{"compound": "orthorhombic GaVO4", "space_group": "#30", "system": "in the GaNbO4 lattice", "method": "DD-r2SCANH", "theoretical band-gap energy [eV]": 3.15}
{"compound": "Ga8P4As3Sb", "space_group": "P3m1", "method": "CAM-B3LYP", "theoretical band-gap energy [eV]": 3.17}